Task: estimate the HSE result for epsilon-FeSi in P213 (-3% biaxial strain in the (110) plane).
Answer: density 6.921 g/cm³, mean distance to the nearest neighbour 2.210 Å, shortest distance from Fe to its first shell of neighbours 2.188 Å, longest distance from Fe to its first shell of neighbours 2.703 Å and strain normal to the (110) plane 1.675 %
In experiments on unstrained FeSi (P213), the density is 6.1 g/cm³ (300 K).